{"formula": "cubic FeRu3Si4", "sg": "Im-3m, no. 229", "xc": "PBEsol", "energy of formation [eV/atom]": -0.7}
{"formula": "tetragonal ScSnTe", "sg": "P4/nmm, no. 129", "case": "biaxially strained by -1% in the (001) plane", "xc": "SevenNet-0 (machine-learned potential)", "remark": "without LO-TO splitting", "top optical phonon [cm-1]": 194}
{"formula": "YBi2O4Br", "sg": "P4/mmm", "xc": "PET-MAD-S 1.6 (machine-learned potential)", "mean lattice thermal conductivity at 300 K [W/(m K)]": 6.897, "lattice thermal conductivity across the c axis at 300 K [W/(m K)]": 9.517, "lattice thermal conductivity along the c axis at 300 K [W/(m K)]": 1.657, "mean lattice thermal conductivity at 300 K with a single isotope of each element [W/(m K)]": 6.927}
{"formula": "monoclinic Ag2MgSSe3Si", "sg": "Cm, no. 8", "xc": "M06-2X", "calculated band gap [eV]": 4.3}
{"formula": "monoclinic O12SeTe3", "sg": "P2, no. 3", "xc": "PBEsol", "mean electron mass [m_e]": 0.41}
{"formula": "fct CoPt", "xc": "MACE-MPA-0 (machine-learned potential)", "remark": "without LO-TO splitting", "top optical phonon [cm-1]": 189}
{"formula": "tetragonal ordered Mg0.25Hg0.25Zn0.5Te", "sg": "P-4m2, no. 115", "xc": "HSE06", "calculated band gap [eV]": 1.6}
{"formula": "monoclinic Au2InSn", "sg": "Pm, no. 6", "xc": "HSEsol", "density of states within about 0.2 eV of the Fermi level [states/eV per atom]": 0.290, "mean Fermi velocity [10⁵ m/s]": 11.74}
{"formula": "Mg2LaZn2", "sg": "I4/mmm", "case": "-3% biaxial strain in the (110) plane, other dimensions held", "xc": "vdW-DF2", "calculated band gap [eV]": 0.0}
{"formula": "triclinic Mg2OS5ScW", "sg": "P1, no. 1", "xc": "PET-OMAD-S (machine-learned potential)", "shear modulus (Hill average) [GPa]": 39.32, "Young's modulus (Hill average) [GPa]": 102.4, "highest zone-centre vibration of the computed cell [cm⁻¹]": 536.7, "energy of mixing from Mg2ScWO6 and Mg2ScWS6 in the R3 structure [meV/atom]": 36.35, "Poisson's ratio (Hill average)": 0.302, "longitudinal speed of sound in a polycrystal [km/s]": 5.745}
{"formula": "trigonal Be3SeTe5Zn3", "sg": "P3m1, no. 156", "xc": "PET-MAD-S 1.6 (machine-learned potential)", "remark": "without LO-TO splitting", "top optical phonon [cm-1]": 511}
{"formula": "rhombohedral F3Na3O3W", "sg": "R3, no. 146", "case": "uniaxial [0001] strain of -1.2%", "xc": "PBEsol", "volume [Å³/atom]": 13}
{"formula": "tetragonal NbNi2Si2", "sg": "P4/mbm, no. 127", "xc": "HSE06", "remark": "doubtful: it includes the strain energy of another functional's geometry", "energy of formation [eV/atom]": -0.5}
{"formula": "orthorhombic Cu2HgTe2", "sg": "Pmmn, no. 59", "xc": "PBEsol", "lowest optical phonon at the zone centre (negative if imaginary) [cm⁻¹]": 22.59}
{"formula": "tetragonal ordered Cd0.5Hg0.5Se", "sg": "P-4m2, no. 115", "case": "under 8 GPa", "xc": "r²SCANh", "calculated band gap [eV]": 0.8}
{"formula": "ReB2-type ruthenium diboride", "case": "uniaxial [0001] strain of +1%", "xc": "PBEsol+DMFT", "largest lasting moment of a d shell in the paramagnet [μB]": 0.072, "largest instantaneous moment of a d shell [μB]": 1.532, "mass enhancement of the quasiparticles": 1.105}